Crystal & System & Functional & Remark & Shortest Mo_ads–W_surf bond distance [Å] \\
\hline
MoCl$_{5}$ adsorbed on the clean W(110) surface & molecular adsorption, coverage 0.88 nm⁻² & vdW-DF2 & at best metastable, as a reacted form is lower in r2SCAN+rVV10 & 2.69 \\